Calculated properties

Compound & Symmetry & Theory & B$_{0}$ [GPa] \\
\hline
Ag$_{2}$PbTe$_{3}$ & Imm2 & LDA & 48 \\
GaSiO3 & P-31m & PBEsol & 147 \\
KLaSe2 & P63/mmc & LDA & 38 \\
Mg$_{2}$ZrCu & P4/mmm & EAM (force field) & 98 \\
TiNbCN & P2$_{1}$/m & PBEsol & 299 \\
Al$_{3}$AsSb$_{2}$ & P3m1 & r2SCAN & 61 \\
ordered HgS$_{0.25}$Se$_{0.75}$ & P$\bar{4}$m2 & PBEsol & 53 \\
LiZrIrSi & F-43m & PET-MAD-S 1.6 (machine-learned potential) & 149 \\
YSc2Al6 & P6/mmm & PBEsol & 84 \\
BaMgPt2Al & I-4m2 & PBEsol & 83 \\
AgCuAl$_{2}$O$_{4}$ & P$\bar{6}$m2 & PET-OMAD-S (machine-learned potential) & 172 \\
Y$_{2}$Sc$_{2}$CSn$_{2}$ & I4/mmm & PET-OMAD-S (machine-learned potential) & 74 \\